Computed values

r²SCAN gives the iodine interstitial (I<sub>i</sub>) in cubic ruthenium aluminide (Pm-3m) (another low site, I takes a site of Al and pushes that atom out, I next to 7 Ru and 5 Al, host Al/Ru displaced off the lattice sites, 0.13 Å from the nearest ideal Al site) a shortest I-Ru distance of 2.48 Å, a shortest I-Al distance of 2.75 Å and a distance of I from the nearest vacated Ru site of 2.7 Å.